| crystal | symmetry | system | method | net spin moment [Bohr magnetons per atom] |
|---|---|---|---|---|
| Ti2Cu3 | I4/mmm | [001], [100] shear strain component = +2.25% | vdW-DF-C09 | 0.08 |